Simulation summary

1. Ba$_{2}$P$_{2}$Se$_{6}$ in P2$_{1}$/c, no. 14, H interstitial (H$_{i}$): r2SCAN+rVV10, against HSE06's band edges defect's donor level, below the conduction-band bottom 1.53 eV, interstitial hydrogen's acceptor level above the valence-band top 1.59 eV, defect's deepest level, from the nearer band edge 1.53 eV
2. Sr$_{8}$PN$_{3}$I$_{4}$ in R$\bar{3}$m, no. 166, Te at the I position (Te$_{I}$): r2SCAN, against HSE06's band edges defect's donor level, below the conduction-band bottom 1.79 eV, defect's acceptor level, above the valence-band top 0.79 eV, defect's deepest level, from the nearer band edge 0.79 eV
3. LiBC in P6$_{3}$/mmc, no. 194, H interstitial (H$_{i}$): r2SCAN, against HSE06's band edges defect's donor level, below the conduction-band bottom 0.36 eV, interstitial hydrogen's acceptor level above the valence-band top 1.24 eV, defect's deepest level, from the nearer band edge 0.36 eV
4. barium bismuth telluride (Ba$_{4}$Bi$_{2}$Te) in I$\bar{4}$2d, no. 122, H interstitial (H$_{i}$): r2SCAN+rVV10, against HSE06's band edges defect's donor level, below the conduction-band bottom 1.11 eV, interstitial hydrogen's acceptor level above the valence-band top 0.34 eV, defect's deepest level, from the nearer band edge 0.34 eV
5. potassium zinc fluoride (K$_{2}$ZnF$_{4}$) in I4/mmm, no. 139, Ca at the K position (Ca$_{K}$): r2SCAN, against HSE06's band edges defect's donor level, below the conduction-band bottom 0.94 eV, defect's deepest level, from the nearer band edge 0.94 eV
6. ordered AgIn$_{0.5}$Al$_{0.5}$Te$_{2}$ in I$\bar{4}$, no. 82, H interstitial (H$_{i}$): r2SCAN, against HSE06's band edges defect's donor level, below the conduction-band bottom 0.62 eV, defect's acceptor level, above the valence-band top 0.85 eV, defect's deepest level, from the nearer band edge 0.62 eV
7. CsCl-type TlI, Te at the I position (Te$_{I}$): r2SCAN+rVV10, against HSE06's band edges defect's donor level, below the conduction-band bottom 1.38 eV, dopant's acceptor level above the valence-band top 0.83 eV, defect's deepest level, from the nearer band edge 0.83 eV
8. Ca$_{3}$SbAs in Pnma, no. 62, H interstitial (H$_{i}$): r2SCAN, against HSE06's band edges defect's donor level, below the conduction-band bottom 1.27 eV, interstitial hydrogen's acceptor level above the valence-band top 0.28 eV, defect's deepest level, from the nearer band edge 0.28 eV
9. rubidium copper rhodium chloride (Rb$_{2}$CuRhCl$_{6}$) in P$\bar{3}$m1, no. 164, H interstitial (H$_{i}$): r2SCAN+rVV10, against HSE06's band edges defect's donor level, below the conduction-band bottom 1.07 eV, defect's acceptor level, above the valence-band top 0.74 eV, defect's deepest level, from the nearer band edge 0.74 eV
10. CsCu2NbTe4 in Ama2, interstitial H: r2SCAN+rVV10, against HSE06's band edges defect's donor level, below the conduction-band bottom 0.89 eV, defect's acceptor level, above the valence-band top 0.77 eV, defect's deepest level, from the nearer band edge 0.77 eV
11. strontium tin sulfide (SrSnS$_{2}$) in P2$_{1}$/c, no. 14, H interstitial (H$_{i}$): r2SCAN+rVV10, against HSE06's band edges defect's donor level, below the conduction-band bottom 0.85 eV, interstitial hydrogen's acceptor level above the valence-band top 1.00 eV, defect's deepest level, from the nearer band edge 0.85 eV
12. sodium hafnium bromide (Na$_{2}$HfBr$_{6}$) in R$\bar{3}$, no. 148, Se at the Br position (Se$_{Br}$): r2SCAN+rVV10, against HSE06's band edges defect's donor level, below the conduction-band bottom 3.31 eV, defect's acceptor level, above the valence-band top 1.98 eV, defect's deepest level, from the nearer band edge 1.98 eV
13. Ruddlesden-Popper SnBa$_{2}$O$_{4}$ in I4/mmm, no. 139, N at the O position (N$_{O}$): r2SCAN, against HSE06's band edges defect's donor level, below the conduction-band bottom 3.28 eV, dopant's acceptor level above the valence-band top 2.31 eV, defect's deepest level, from the nearer band edge 2.06 eV
14. Cu$_{2}$SiSe$_{3}$ in Cc, no. 9, H interstitial (H$_{i}$): r2SCAN+rVV10, against HSE06's band edges defect's donor level, below the conduction-band bottom 1.05 eV, interstitial hydrogen's acceptor level above the valence-band top 0.39 eV, defect's deepest level, from the nearer band edge 0.39 eV
15. calcium gallium oxide (CaGa$_{2}$O$_{4}$) in Cmcm, no. 63, missing O atom (v$_{O}$): r2SCAN, against HSE06's band edges defect's donor level, below the conduction-band bottom 0.72 eV, defect's acceptor level, above the valence-band top 4.36 eV, defect's deepest level, from the nearer band edge 0.72 eV
16. Mg$_{2}$PoSe in I$\bar{4}$2d, no. 122, Li at the Mg position (Li$_{Mg}$): r2SCAN+rVV10, against HSE06's band edges defect's donor level, below the conduction-band bottom 2.33 eV, dopant's acceptor level above the valence-band top 0.93 eV, defect's deepest level, from the nearer band edge 0.93 eV
17. lithium yttrium telluride (LiYTe$_{2}$) in P3m1, no. 156, H interstitial (H$_{i}$): r2SCAN+rVV10, against HSE06's band edges defect's donor level, below the conduction-band bottom 1.14 eV, interstitial hydrogen's acceptor level above the valence-band top 0.87 eV, defect's deepest level, from the nearer band edge 0.87 eV
18. chalcopyrite AlCuTe$_{2}$, Sb at the Te position (Sb$_{Te}$): r2SCAN+rVV10, against HSE06's band edges defect's donor level, below the conduction-band bottom 2.26 eV, dopant's acceptor level above the valence-band top 0.19 eV, defect's deepest level, from the nearer band edge 0.19 eV
19. RbK3Se4 in C2, interstitial H: r2SCAN+rVV10, against HSE06's band edges defect's donor level, below the conduction-band bottom 1.88 eV, interstitial hydrogen's acceptor level above the valence-band top 0.87 eV, defect's deepest level, from the nearer band edge 0.87 eV
20. Cu2 In1 Nb1 Se4 in Ama2, H_i: r2SCAN, against HSE06's band edges defect's donor level, below the conduction-band bottom 1.03 eV, defect's acceptor level, above the valence-band top 1.07 eV, defect's deepest level, from the nearer band edge 1.03 eV, formation energy of interstitial H⁺ at the valence-band top, from H2 gas 0.38 eV
21. potassium technetium selenide (K$_{2}$Tc$_{3}$Se$_{6}$) in C2/c, no. 15, H interstitial (H$_{i}$): r2SCAN, against HSE06's band edges defect's donor level, below the conduction-band bottom 0.27 eV, defect's deepest level, from the nearer band edge 0.27 eV
22. AcNaPo$_{2}$ in R$\bar{3}$m, no. 166, H interstitial (H$_{i}$): r2SCAN+rVV10, against HSE06's band edges defect's donor level, below the conduction-band bottom 1.26 eV, interstitial hydrogen's acceptor level above the valence-band top 0.67 eV, defect's deepest level, from the nearer band edge 0.67 eV
23. Br3 K1 Pt1 in P21/c, Se_Br: r2SCAN+rVV10, against HSE06's band edges defect's donor level, below the conduction-band bottom 1.96 eV, defect's acceptor level, above the valence-band top 2.10 eV, defect's deepest level, from the nearer band edge 0.81 eV
24. HfOS in P2$_{1}$3, no. 198, missing S atom (v$_{S}$): r2SCAN+rVV10, against HSE06's band edges defect's donor level, below the conduction-band bottom 1.39 eV, defect's acceptor level, above the valence-band top 3.99 eV, defect's deepest level, from the nearer band edge 1.83 eV